DFT results

crystal & space group & case & functional & result \\
\hline
orthorhombic germanium(IV) sulfide & Fdd2, orthorhombic & at a temperature of 600 K & r2SCAN+rVV10 & κ_L,a 0.71 W m⁻¹ K⁻¹; lattice thermal conductivity along the b axis 0.63 W m⁻¹ K⁻¹; phonon thermal conductivity parallel to c 0.30 W m⁻¹ K⁻¹ \\
LuCrO4 & I4122 & - & r2SCAN+U and HSE06 & vibrational frequency with the highest IR intensity 777 cm⁻¹; integrated intensity of the strongest infrared absorption band 2267 km/mol; combined IR intensity of all vibrational modes 5700 km/mol; maximum polar LO phonon wavenumber 948 cm⁻¹ \\
cadmium chloride hydroxide (Cd(OH)Cl) & P63mc, hexagonal & conduction electrons & r2SCAN + SOC & thermoelectric power at 600 K and a carrier density of 1e+18 cm⁻³ -440 μV/K; thermoelectric power at 600 K and a carrier density of 1e+19 cm⁻³ -247 μV/K; thermoelectric power at 600 K and a carrier density of 1e+20 cm⁻³ -87 μV/K \\
rock-salt zirconium monocarbide & Fm-3m, cubic & - & HSE06 + SOC & intrinsic carrier conc. (T = 300 K) 1.1e+21 per cm³; intrinsic carrier conc. (T = 600 K) 1.1e+21 per cm³; intrinsic carrier conc. (T = 900 K) 1.1e+21 per cm³ \\
CaV2(PO4)3 & C2, monoclinic & - & r2SCAN+U & mean onsite force constant of the calcium atoms 110 N/m; mean onsite force constant of the vanadium atoms 372 N/m; mean onsite force constant of the phosphorus atoms 960 N/m; mean onsite force constant of the oxygen atoms 340 N/m \\
SiAsSe3 & R-3, rhombohedral & at a temperature of 300 K & r2SCAN+rVV10 & κ_L ∥ a (within one 100 nm grain) 1.8 W m⁻¹ K⁻¹; intragranular κ_lat along the b axis (grain size 100 nm) 1.8 W m⁻¹ K⁻¹; lattice contribution to the thermal conductivity along c within one grain of size 100 nm 0.34 W m⁻¹ K⁻¹ \\
nickel platinum oxide (NiPtO4) & Cmmm, orthorhombic & at a temperature of 600 K & r2SCAN+U & κ_L ∥ a (within one 100 nm grain) 9.4 W m⁻¹ K⁻¹; intragranular κ_lat along the b axis (grain size 100 nm) 4.6 W m⁻¹ K⁻¹; lattice contribution to the thermal conductivity along c within one grain of size 100 nm 28 W m⁻¹ K⁻¹ \\
SrIr2In2 & I4/mmm & - & r2SCAN & energy below which phonons contribute half of the electrical resistivity at 77 K 8.3 meV \\